Computed values

Compound; Space group; Method; Mean energy of a set of vacancies [eV]
Co₃FeMn₄; Immm; r2SCAN meta-GGA; 1.89
Ru₄Si₃; Pnma; r2SCAN meta-GGA; 1.23
ZrSiSb; I4/mmm; r2SCAN meta-GGA; 1.63
ordered SrGa₀.₅Al₀.₅; Amm2; r2SCAN+rVV10; 1.41